Computed values

harmonic transition-state theory on rev-vdW-DF2 predicts that the reaction SiClF3* → SiClF2* + F* on Ni/Si-terminated NiSi(010) (axes b < a < c) (remark: this method missed its lab check on barriers) has a log10 k_fwd (s⁻¹) at 200 °C of 4.5, a log10 k_fwd (s⁻¹) at 300 °C of 5.8, a log10 k_fwd (s⁻¹) at 400 °C of 6.8, a log10 of the reverse reaction rate per site in s⁻¹ at unit coverages and 300 °C of -1.3 and a log10 of the probability of reaction per surface impingement from the gas at 300 °C of -8.0. rev-vdW-DF2 gives the reaction SiF2CH3* → CH3* + SiF2* on Si-terminated MnP-type RhSi(011) (axes b < a < c) (remark: not checked against measurements) a reaction energy at infinite separation of the adsorbed species of -0.45 eV. PBE0-D3(BJ) predicts that the gas-phase reaction Al(C2H5)2(hfac) → Al(CF2C(O)CHC(CF3)O)(C2H5) + CH3CH2F (hfac: hexafluoroacetylacetonate) (remark: not checked against measurements) has a ΔHr(T = 298 K) of 111.5 kJ/mol and an entropy of reaction at 298 K and 1 bar of 177 J/(mol K). transition-state theory on r2SCAN+rVV10 predicts that the reaction HfCp(NMe2)3 → C11H22HfN3* + H* (by C-H scission; HfCp(NMe2)3 = (cyclopentadienyl)tris(dimethylamido)hafnium) at a full inhibitor layer of butyl(dimethylamino)dimethylsilane (bound by SiMe2(nBu)(NMe2) → SiC8H20N* + ½ H2; 2.0 per nm²) on bare W(110) (1.48 nm² cell, gas at 10 Pa) (remark: not checked against measurements; with estimated vibrations) has an Arrhenius parameter Ea for the rate constant from the adsorbed state at 250 °C of 1.44 eV, a log10 of the first-order pre-exponential factor for reaction of the adsorbed species in s⁻¹ at 250 °C of 8.2, a log10 of the surface reaction rate constant relative to the adsorbed state, k in s⁻¹, T = 250 °C of -5.6 and a lg of the reactive collision probability at the surface at 250 °C of -16.3. LAK on r2SCAN geometries predicts that a Zn atom (neighbours O at 1.96, 2.03, 2.21 and 2.27 Å; H at 1.63 Å; nearest metal Ga at 3.06 Å; 1.63 Å from the defect) at interstitial H (charge -1; as H on metal; nearest metals Zn at 1.6 Å, Zn at 1.7 Å, Ga at 2.3 Å, Zn at 2.8 Å and In at 3.1 Å) in amorphous phase of In-Ga-Zn-O with 1:3:6 cation stoichiometry (remark: such values missed their lab check; a learned potential made the glass; usually not the lowest form at this charge) has a ⁶⁷Zn quadrupole coupling C_Q (eQV_zz/h) of 15.6 MHz and a quadrupolar asymmetry parameter ηQ of 0.74. r2SCAN+rVV10 on rev-vdW-DF2 geometries predicts that an ordered monolayer of the sulfonic acid C10H5F17O3S (R-SO3H → RSO3* + H*, R = 1H,1H,2H,2H-perfluorodecyl, H* on a surface anion) on bare α-Al2O3(0001) (2.04 molecules per nm², 2 per cell) (remark: this kind of calculation missed its lab check; such changes were mostly too negative; a surface atom has sunk, which raises the work function, and another form may be as low) has a coating-induced vacuum level shift without band bending of 0.81 eV. scalar-relativistic r2SCAN gives a free pair of neutral sulfur and technetium atoms (lowest state found, impact parameter b = 0, vs. Ecm) (remark: not checked against measurements) a r_min(E = 300 eV) of 0.784 Å, a r_min(E = 1000 eV) of 0.541 Å and a r_min(E = 3000 eV) of 0.3695 Å. r²SCAN gives an O vacancy holding one H (charge 0; as H on metal; the missing O was bonded to 1 In, 1 Ga and 1 Zn; nearest metals Ga at 1.6 Å, In at 1.8 Å, Ga at 2.6 Å, Ga at 3.5 Å and Ga at 3.6 Å) in glassy InGaZnO4 (remark: not checked against measurements; a learned potential made the glass; the structure isn't a minimum in HSE06; this form is never the stable one in HSE06) a standard deviation of the full EPR spectrum due to In, Ga and H hyperfine splittings of 217.8 mT, a standard deviation σ of the entire In, Ga and H hyperfine pattern in ESR after removing the nucleus with the largest contribution of 13.7 mT and a spin participation ratio (as a fraction of a cell of about 170 atoms) of 0.048. transition-state theory on ωB97M-V//r2SCAN+rVV10 gives butanal adsorbed on OH-terminated a-MoO3 (4.1 OH/nm²) as a model for molybdenum native oxide (A = 1.46 nm² per cell) (remark: not checked against measurements; one patch of a glass that a learned potential made) a molecular desorption activation energy from the local Arrhenius slope at 250 °C of 0.86 eV, a decadic logarithm of the molecular desorption rate constant in s⁻¹ at 150 °C of 7.2, a decadic logarithm of the molecular desorption rate constant in s⁻¹ at 250 °C of 9.2, a decadic logarithm of the molecular desorption rate constant in s⁻¹ at 350 °C of 10.5 and a decadic logarithm of the molecular desorption rate constant in s⁻¹ at 450 °C of 11.4. r2SCAN on r2SCAN+rVV10 geometries predicts that an N atom (bonded to 2 C and Sn, and to Si of the surface; N-C 1.46 to 1.47 Å, N-Sn 2.46 Å, N-surface Si 1.86 Å; one of 2 alike) of intact adsorbed Sn(NMe2)4 on pristine CoSi2(111) terminated by a complete Si–Co–Si triple layer (adsorbed at an areal density of 0.91/nm²) (remark: partly dissociated, with a bond stretched by over 18%; at best metastable, as a reacted form is lower) has a Bader atomic charge q(N) in the electronic ground state of -1.48 e, a net Bader charge of the core-ionized nitrogen atom, core-hole charge included of -1.32 e and an adsorbate Bader electron gain in the core-hole state (overstates charge transfer) of 0.54. ωB97X-D3(BJ) gives gaseous TiCl3(NH3)⁻ (triplet, anion of: amminetrichlorotitanium) a zero-point energy EZP of 1.110 eV, a lowest harmonic vibrational frequency of 38 cm-1 and a highest harmonic vibrational frequency of 3629 cm-1. r2SCAN+rVV10 gives the reaction Si-O + H2O → Si-OH + H-O of one molecule with one Si-O bond in amorphous SiO2 of ordinary density, built by bond switching (at one 1.64 Å bond picked for a low product, with the attacked Si bonded to 4 O, and the leaving O to 2 Si at an angle of 143° to the bond) (remark: not checked against measurements; the glass is a bond-switching model) an energy of the pre-reaction complex relative to the gas-phase molecule and the bare glass of -0.34 eV.